trigonal TiSb2Rh9 [P-3m1, No. 164] (fixed TiV2Rh9 cell) was studied in r2SCAN meta-GGA (remark: without LO-TO splitting), where its top zone-centre optical mode equals 291 cm⁻¹.